{"formula": "MFM capacitor at 0 V (ferroelectric: Pca21 Hf0.5Zr0.5O2 (111), both electrodes: Ir (111))", "case": "6 cation planes thick, ordered alloy, fcc Ir strained to fit the film, abrupt single-domain model, polarization counted from cubic fluorite, with 1/2 H added for each outermost cation at its top interface, polarized toward the top interface, at the interface that the polarization points away from", "xc": "r2SCAN+rVV10", "remark": "not checked against measurements", "number of contacts from film O to electrode Ir, normalized by interface area [per nm²]": 8.8, "minimum distance between O in the film and Ir in the electrode [angstrom]": 1.98, "mean contact distance d(O_film–Ir_electrode) [angstrom]": 2.14, "number of contacts from film Hf to electrode Ir, normalized by interface area [per nm²]": 15.5, "minimum distance between Hf in the film and Ir in the electrode [angstrom]": 2.97, "mean contact distance d(Hf_film–Ir_electrode) [angstrom]": 3.44}
{"formula": "a shorted capacitor of tetragonal (P4mm) PbZr0.5Ti0.5O3 (001) between Ir-ended IrAl(001) electrodes", "case": "16 cation planes thick, ending in (Zr,Ti)O2 below and PbO above, ordered alloy, CsCl-type IrAl strained to fit the film, abrupt single-domain model, polarized away from the top interface, at the interface that the polarization points away from", "xc": "r2SCAN+rVV10", "remark": "not checked against measurements; the electrode is strained by up to 5.7%", "number of contacts from film O to electrode Ir, normalized by interface area [per nm²]": 6.3, "minimum distance between O in the film and Ir in the electrode [angstrom]": 2.01, "mean contact distance d(O_film–Ir_electrode) [angstrom]": 2.03, "number of contacts from film Pb to electrode Ir, normalized by interface area [per nm²]": 6.3, "minimum distance between Pb in the film and Ir in the electrode [angstrom]": 2.63, "mean contact distance d(Pb_film–Ir_electrode) [angstrom]": 2.63}
{"formula": "Ir(001)/P4mm-PbZr0.5Ti0.5O3(001)/Ir(001) junction in short circuit", "case": "17 cation planes thick, ending in (Zr,Ti)O2, ordered alloy, fcc Ir strained to fit the film, abrupt single-domain model, at the interface that the polarization points away from", "xc": "r2SCAN+rVV10", "remark": "not checked against measurements", "number of contacts from film O to electrode Ir, normalized by interface area [per nm²]": 12.6, "minimum distance between O in the film and Ir in the electrode [angstrom]": 2.04, "mean contact distance d(O_film–Ir_electrode) [angstrom]": 2.04, "number of contacts from film Zr to electrode Ir, normalized by interface area [per nm²]": 12.6, "minimum distance between Zr in the film and Ir in the electrode [angstrom]": 2.98, "mean contact distance d(Zr_film–Ir_electrode) [angstrom]": 2.98}